DFT results

Task: estimate the r2SCAN+U result for ZnNiO(AsO4) (Pnma).
Answer: site-resolved magnetic moment (Ni) 1.10 μ_B

Q: What does r2SCAN+rVV10 give for Li(N2H4)(BH4) (Cc)?
A: The B 2p orbital occupancy per atom is 2.9, the mean energy of the filled boron 2p states measured from the valence band edge is -1.32 eV, the N 2p orbital occupancy per atom is 3.9, the mean energy of the filled nitrogen 2p states measured from the valence band edge is -3.93 eV, the H 1s orbital occupancy per atom is 0.7 and the mean energy of the filled hydrogen 1s states measured from the valence band edge is -3.43 eV.

Task: estimate the r2SCAN meta-GGA result for CaPtIn2 (Cmcm).
Answer: enthalpy of formation -0.8 eV atom⁻¹

Task: estimate the r2SCAN meta-GGA result for Ca2RuRhSi2 (P-4m2).
Answer: reflectance at 450 nm 40 %, reflectance at 550 nm 46 %, reflectance at 633 nm 50 % and reflectance at 650 nm 52 %

Task: estimate the r2SCAN meta-GGA result for Rb6ZnO4 (P63mc).
Answer: closest Zn–O contact distance 2.02 Å and closest Rb–O contact distance 2.73 Å

Q: What does r2SCAN+rVV10 give for MgSiF6·6H2O (P21/c)?
A: The effective mass of electrons is 0.58 m₀.

Q: What does r2SCAN meta-GGA give for YInAl2 (P4/mmm)?
A: The computed band gap is 0.0 eV.

Q: What does HSE06 hybrid DFT give for LiTlTeS3 (Cmcm)?
A: The computed electronic band gap E_g with SOC included is 0.00 eV.

Q: What does r2SCAN meta-GGA give for Y3Au (Pnma)?
A: The average Bader volume of Y is 24.6 Å3 and the average Bader volume of Au is 42.5 Å3.

Task: estimate the r2SCAN meta-GGA result for LaTh3N4 (Cmmm).
Answer: ħω_p 4.79 eV, root mean square (RMS) electron velocity on the Fermi surface 6.43 ×10⁵ m/s, λ × ρ_0 14.6 ×10⁻¹⁶ Ω m², lowest free-carrier plasma energy 4.63 eV, maximum Drude plasma frequency 4.93 eV and resistivity × MFP along the best axis 14.3 ×10⁻¹⁶ Ω m²

Q: What does r2SCAN meta-GGA give for Ca12Rh5 (I4/m)?
A: The width of the hyperbolic frequency range is 0.00 eV and the interband ε_2 averaged over 800–2500 nm is 31.

Task: estimate the r2SCAN meta-GGA result for Ba4Zr3O10 (I4/mmm).
Answer: mean atoms-in-molecules (AIM) charge on Ba 1.56 e, mean atoms-in-molecules (AIM) charge on Zr 2.63 e and mean atoms-in-molecules (AIM) charge on O -1.41 e

Task: estimate the r2SCAN meta-GGA result for Sr2PuRuO6 (P21/c).
Answer: magnitude of the spin contribution to the plutonium magnetic moment in the presence of SOC 3.24 μ_B, magnitude of the spin contribution to the ruthenium magnetic moment in the presence of SOC 1.05 μ_B and total spin moment (SOC included) 1.85 μB per formula unit

Task: estimate the r2SCAN+rVV10 result for Rb4SnGeSe6 (P1).
Answer: effective mass of electrons 1.50 m₀

Task: estimate the r2SCAN+rVV10 shifted to the HSE06 gap result for Cs2CaMgP2 (P-4m2).
Answer: RI at 589 nm (polarization ⊥ c) 2.68 and n (E ∥ c, λ = 589 nm) 2.65

Task: estimate the r2SCAN+rVV10 result for SrNdCuSe3 (Cmcm).
Answer: average volume per atom 25 Å³/atom